When cubic ordered In0.75Ga0.25 in Pm-3m, No. 221 is calculated with DFT-LDA, the lowest optical phonon at the zone centre (negative if imaginary) is 52.21 cm⁻¹. We ran DFT (PBEsol) on tetragonal Ag4Au in I4/m, No. 87 (at p = 2.5 GPa) and found that its lowest optical phonon at the zone centre (negative if imaginary) is 97.56 cm⁻¹. We ran WC on NaLi2BiBr6 in R3 and found that its lowest optical phonon at the zone centre (negative if imaginary) is 51.11 cm⁻¹. We ran r2SCAN meta-GGA on trigonal TiMg2O4 in P-3m1, No. 164 (strained +1.5% in shear between [1-100] and [0001]) and found that its lowest optical phonon at the zone centre (negative if imaginary) is 94.43 cm⁻¹, its mean electronic relative permittivity is 3.286 and its long-wavelength refractive index (mean over directions) is 1.813. Measurements on unstrained TiMg2O4 (cubic, Fd-3m) find a refractive index of 1.959 (at 589 nm). When hexagonal SrLiP in P-6m2, No. 187 (+1.2% equibiaxial strain in (11-20)) is calculated with CHGNet 0.3.0 (machine-learned potential), the lowest optical phonon at the zone centre (negative if imaginary) is 106.2 cm⁻¹. When tetragonal GaAsS4 in I-4, No. 82 is calculated with r2SCAN meta-GGA, the lowest optical phonon at the zone centre (negative if imaginary) is 92.05 cm⁻¹, the mean lattice thermal conductivity at 300 K is 5.358 W/(m K), the lattice thermal conductivity across the c axis at 300 K is 4.544 W/(m K), the lattice thermal conductivity along the c axis at 300 K is 6.987 W/(m K) and the mean lattice thermal conductivity at 300 K with a single isotope of each element is 5.399 W/(m K). When cubic Tl2SiCl6 in Fm-3m, No. 225 is calculated with PET-OMat-S (machine-learned potential), the lowest optical phonon at the zone centre (negative if imaginary) is 21.79 cm⁻¹. We ran r2SCAN meta-GGA on ZrTiCo2Cu2In2 in P-4m2 (+1.6% biaxial strain in the (110) plane, other dimensions held) and found that its lowest optical phonon at the zone centre (negative if imaginary) is 60.71 cm⁻¹. When V2CGe in R-3m is calculated with SevenNet-0 (machine-learned potential), the lowest optical phonon at the zone centre (negative if imaginary) is 115.1 cm⁻¹. We ran Stillinger-Weber (force field) on trigonal Cd3HgSe3Te in P3m1, No. 156 and found that its lowest optical phonon at the zone centre (negative if imaginary) is 36.62 cm⁻¹. When hexagonal RuSi2Al6 in P-62m, No. 189 is calculated with DFT (PBEsol), the lowest optical phonon at the zone centre (negative if imaginary) is 135.3 cm⁻¹. When trigonal PdTe2 in P-3m1, No. 164 is calculated with DFT (PBEsol), the lowest optical phonon at the zone centre (negative if imaginary) is 81.04 cm⁻¹. When BeHgCdTe3 in Imm2 is calculated with HSE06 hybrid DFT, the lowest optical phonon at the zone centre (negative if imaginary) is 28.06 cm⁻¹. We ran DFT (PBEsol) on tetragonal ZnCu2Hf3 in P4/mmm, No. 123 and found that its lowest optical phonon at the zone centre (negative if imaginary) is 69.84 cm⁻¹. When trigonal In2Ag2MgSr in P-3m1, No. 164 (strained +1.5% in shear between [1-100] and [0001]) is calculated with r2SCAN meta-GGA, the lowest optical phonon at the zone centre (negative if imaginary) is 50.63 cm⁻¹. We ran PET-OMat-S (machine-learned potential) on cubic Ni5Nb in F-43m, No. 216 (at p = 6 GPa) and found that its lowest optical phonon at the zone centre (negative if imaginary) is 79.13 cm⁻¹. When MnPd2In in Fm-3m (at 5 GPa) is calculated with DFT (PBEsol), the lowest optical phonon at the zone centre (negative if imaginary) is 131.9 cm⁻¹. We ran DFT (PBEsol) on tetragonal In4NAs2Sb in I-4, No. 82 and found that its lowest optical phonon at the zone centre (negative if imaginary) is 46.93 cm⁻¹. We ran DFT (PBEsol) on tetragonal Sr3BaCl4I4 in I4mm, No. 107 and found that its lowest optical phonon at the zone centre (negative if imaginary) is 16.40 cm⁻¹, its mean electronic relative permittivity is 3.636, its long-wavelength refractive index (mean over directions) is 1.907 and its birefringence (extraordinary less ordinary index) is -0.061. When orthorhombic Al2Co3Ge2 in Immm, No. 71 (under biaxial strain of +1% in the (100) plane, other dimensions fixed) is calculated with CHGNet 0.3.0 (machine-learned potential), the lowest optical phonon at the zone centre (negative if imaginary) is 47.48 cm⁻¹. We ran SevenNet-l3i5 (machine-learned potential) on Pb2SSe in I41/amd and found that its lowest optical phonon at the zone centre (negative if imaginary) is -30.01 cm⁻¹. When monoclinic WTiC in Cm, No. 8 is calculated with DFT (PBEsol), the lowest optical phonon at the zone centre (negative if imaginary) is 132.9 cm⁻¹, the electron-phonon coupling constant λ is 0.292 and the electrons' mean free path at 300 K is 4.704 nm. We ran SevenNet-0 (machine-learned potential) on tetragonal Al3Fe2Ca in P4/mmm, No. 123 (cell parameters taken from CaRu2Al3) and found that its lowest optical phonon at the zone centre (negative if imaginary) is 86.69 cm⁻¹. When hexagonal Al2Zn3Y in P6/mmm, No. 191 is calculated with DFT (PBEsol), the lowest optical phonon at the zone centre (negative if imaginary) is 56.51 cm⁻¹.